DFT results

At the PBEsol on r2SCAN geometries level, Nb-site Si in niobium nitride (NbN) (P-6m2, #187) (Δμi ≤ 0 and vacancy E_f ≥ 0 as the only bounds on the rich limits, no limits from other compounds) (remark: not checked against measurements) shows a solution energy (Nb-rich, Si from bulk Si) of 3.87 eV and a solution energy (N-rich, Si from bulk Si) of 1.20 eV.
At the HSE06 ΔSCF on r2SCAN+rVV10 geometries level, an O atom (in C3H6O2; bonded to C, and to Si of the surface) of reacted EtCOOH (turned into C4H9O2 (with CH3 from the slab, on Si)) on low-cristobalite SiO2 (101) facet carrying trimethylsilyloxy groups at 2.4/nm² and OH at 2.4/nm² (surface coverage 0.61 nm⁻²) (remark: not checked against measurements; one of several forms of this termination; other products may be lower) shows a core-level O 1s binding-energy shift (relative to O bonded to C in gaseous EtCOOH) of -1.72 eV.
At the ωB97X-D3(BJ) level, the product complex of the gas-phase ligand exchange IrCl3 + AlH3 → IrHCl2 + AlH2Cl (triplet) shows an entropy at 298 K and 1 bar relative to the separated reactants of -142.4 J/(mol K), a Ir-Al distance (additional bond between the two reactants) of 2.62 Å, a Ir-Al Mayer bond order (additional bond between the two reactants) of 0.40, a Ir-H distance (additional bond between the two reactants) of 1.63 Å, a Ir-H Mayer bond order (additional bond between the two reactants) of 0.61 and a Cl-Al distance (additional bond between the two reactants) of 2.23 Å.
At the ωB97M-V//ωB97X-D3(BJ) level, the gas-phase dissociative ionization e⁻ + W(OMe)3 → W(OMe)2 + OCH3⁺ (rearranged) + 2 e⁻ (remark: not checked against measurements; a ground state's spin is unsure) shows a thermochemical threshold energy at 0 K of 10.65 eV.
According to PBEsol on r2SCAN geometries, the sulfur recoil atom in molybdenum disulfide (MoS2) (2H form, one trajectory with 8.29 eV transferred to an atom bound to 3 molybdenum atoms, supercell of 150 atoms at 0 K on the r2SCAN+rVV10 lattice, initial momentum approx. 3° off [000-1] and 128° off the direction toward a bonded neighbour, its line passing 0.2 Å from the Mo site 4.7 Å further on) (remark: not checked against measurements) has an energy stored in the relaxed damage of 5.63 eV.
At the r²SCAN level, Cl on O's site in amorphous In-Ga-Zn oxide (In:Ga:Zn = 2:1:1) (at an O site originally bonded to In at 2.10 Å, In at 2.17 Å, In at 2.19 Å, In at 2.38 Å) (remark: a learned potential made the glass; not checked against measurements; one site in one model; in a larger cell the conduction band may take its electrons) shows a transition level below conduction band (+1/-1) of -0.39 eV.
At the r2SCAN-D4//ωB97X-D3(BJ) level, the gas-phase dissociative ionization e⁻ + Zr(NH2)4 → Zr(NH2)3 + NH2⁺ + 2 e⁻ (remark: not checked against measurements) shows a thermochemical threshold energy at 0 K of 15.10 eV.
According to r²SCAN, phosphorus at the coincidence-lattice interface between Ru(0001) and the Ta-terminated (0001) face of WC-type TaN (Ru-site substitutional solute 3.3 Å off the interface plane, 1 solute per 1.01 nm², 16:13 surface-cell ratio, 13.9° in-plane rotation, TaN under 2.2% and 2.2% strain) (remark: not checked against measurements; an idealized interface, with no sites tried inside the TaN) has a segregation energy from a substitutional site in bulk Ru (negative if bound) of -0.50 eV.
At the PBEsol ΔSCF on r2SCAN+rVV10 geometries level, an S atom (in CH4O2S, which has no bond to the surface; bonded to 2 O and C) of reacted MeSO3H (split into CH4O2S (with no bond to the surface) and O (on Si)) on Si(100)-(2×1) with every dimer capped by one OH and one H, the OH groups aligned on one side of the row (surface coverage 0.85 nm⁻²) (remark: its lab check passed, but had no case like this; other products may be lower) shows a core-level S 2p3/2 binding energy (from the vacuum level of the adsorbate-free surface, calibrated to one measured line) of 170.56 eV.
According to transition-state theory on r2SCAN+rVV10, the reaction CoCp(CO)2 → Co(C5H5)(CO)* + CO* (CoCp(CO)2 = dicarbonyl(cyclopentadienyl)cobalt) on clean Ru(0001) (cell footprint 1.01 nm², gas pressure set to 10 Pa) (remark: this method missed its lab check on sticking probabilities; an upper limit; no saddle was found) has a log10 of the net rate per site in s⁻¹, ignoring competing reactions (150 °C) of 4.3, a log10 of the net rate per site in s⁻¹, ignoring competing reactions (250 °C) of 4.2, a log10 of the net rate per site in s⁻¹, ignoring competing reactions (350 °C) of 4.2 and a log10 of the net rate per site in s⁻¹, ignoring competing reactions (450 °C) of 4.2.
According to r²SCAN, a Zn interstitial in Al7BN8 (Cm, #8) (chemically ordered alloy) (remark: the spin is unsure; a lower state may be missing; the guest may have taken a host atom's site) has a unpaired electrons (charge +1) of 1 and a local moment on the Zn atom (charge +1, in its PAW sphere) of 0.00 μB.
At the PBEsol (partly with r2SCAN force constants) + T-matrix and Boltzmann transport level, Al-site Au in w-aluminum nitride (charge state +1, 3 unpaired electrons, free-carrier scattering neglected, defect concentration 1 × 10²⁰ cm⁻³, directionally averaged) (remark: the same calculation in r2SCAN missed its lab check on dopants that give free carriers; the defect's scattering is probably a little low; leaves out scattering by the defect's spin or reorientation; from a small supercell, whose images affect the defect strongly) shows a reduction of the lattice thermal conductivity at 300 K of 66 % and an added thermal resistivity at 300 K of 6.1 m K/kW.